First-principles data

| formula | case | theory | remark | core-level Mo 3d5/2 binding energy (from the Fermi level, calibrated to one measured line) [eV] | core-level Mo 3d5/2 binding-energy shift (relative to the substrate's own line) [eV] |
|---|---|---|---|---|---|
| pristine Mo(110) | surface Mo atom (bonded to 10 Mo, and to O of the adsorbate; 0.1 Å above the adsorbate-free surface's top heavy atom; one of 2 alike) beside intact adsorbed SiPh(OMe)3, surface coverage 0.65 nm⁻² | RPBE ΔSCF on r2SCAN+rVV10 geometries | its lab check passed, but had no case like this | 227.81 | -0.09 |